1T-chromium ditelluride, two-dimensional crystal, 3-layer by rev-vdW-DF2 → workfunction 5.28 eV
tetragonal silicon disulfide, neutral Si vacancy (V_Si), silicon-rich, 30 atoms/cell by PET-OMAD-S (machine-learned potential) → defect formation energy 4.13 eV